Computed values

Within DD-PBE0 on HSE06 geometries, the C_O–N_O complex in monoclinic HfO2 (charge 0, spin 1/2, on the O site with 4 Hf at a mean 2.20 Å and the O site with 3 Hf at a mean 2.08 Å, about C1 symmetry, nucleus: Hf with 6 O at 2.02 to 2.36 Å and 1 C at 2.31 Å, 2.31 Å from the atom with the most spin) (remark: this charge is never the stable one; the isotropic part lacks core polarization) is found to have an isotropic hyperfine coupling constant of ¹⁷⁷Hf of -25.8 MHz and a dipolar ¹⁷⁷Hf hyperfine coupling constant T (A∥ = a_iso + 2T) of 1.89 MHz.

Within PBEsol on HSE06 geometries, C_O in HfZrO4 [No. 7] (polar orthorhombic phase, Hf and Zr in alternate (001) planes, charge +3, spin 1/2, on the O site with 2 Hf and 2 Zr at a mean 2.19 Å, about C1 symmetry, nucleus: Hf with 7 O at 2.03 to 2.25 Å, 3.2 Å from the atom with the most spin) (remark: the isotropic part lacks core polarization) is found to have an isotropic hyperfine coupling constant of ¹⁷⁷Hf of 33.9 MHz and a dipolar ¹⁷⁷Hf hyperfine coupling constant T (A∥ = a_iso + 2T) of 2.11 MHz.